First-principles data

CoCu5 in P2/m, monoclinic by MACE-MPA-0 (machine-learned potential) => formation energy 0.08 eV/atom
SnSi4 in Cm, monoclinic, neutral vacant Sn site (Va(Sn)) (site 1 of 2), 30-atom supercell, Si-rich conditions by MACE-MPA-0 (machine-learned potential) => formation energy 2.58 eV
Au3AgIn in P3m1, trigonal, (11-20) slab, thickness t = 4.6 Å by DFT (PBEsol) => work function 4.88 eV
PtNiGeSi in P4mm, tetragonal, (110) slab, thickness t = 9.5 Å by DFT-LDA => work function 5.03 eV
MnNiP2S6 in C2, monoclinic, neutral Mn-on-P antisite defect (Mn(P)), 30-atom host supercell by rev-vdW-DF2 => mean outward shift of the defect site's first shell of neighbours -0.042 Å, largest shift of a host atom 0.609 Å
RuCoCu2 in P3m1, trigonal, (11-20) slab, thickness t = 7.7 Å by DFT (PBEsol) => mean distance to the nearest neighbour 2.424 Å, distance between the film's outermost nuclei 6.361 Å, shortest distance between two atoms 2.351 Å
NbBiCl in P3m1 by DFT-LDA => density of states within about 0.2 eV of the Fermi level 0.581 states/eV per atom, mean Fermi velocity 4.163 10⁵ m/s
SrCaSbI in P4/mmm, tetragonal, (110) slab, thickness t = 13.2 Å by PBE+D3(BJ) => electron affinity 3.16 eV